Computed values

[ωB97M-V/SMD//B3LYP-D4] first transition state in the aqueous cleavage of the Ta-N bond of TaO(OH)2-NHTaO(OH)2 (a cluster model of the oxidised surface of a nitride of Ta) by H3PO4, 3 further explicit waters, etchant at 1 mol/L, a path on which the metal first binds the new group; at this point: Ta-O forms: Wiberg bond index (WBI) for the Ta-N bond to the departing group = 0.47, partial charge on the central Ta from IAO population analysis = 1.95 e, IAO charge q(N) of the leaving atom = -0.95 e, forming-bond Ta–O Wiberg index = 0.04